First-principles data

The Mg–O complex (Mg_{Al}–O_{N}) in wurtzite AlN (No. 186) (charge +1, spin 1/2, about Cs symmetry, nucleus: N with 3 Al at 1.91 Å and 1 Mg at 2.21 Å, with the most spin) was studied in HSE06, where its net p spin on the atom (in its PAW sphere) equals 0.411 electrons.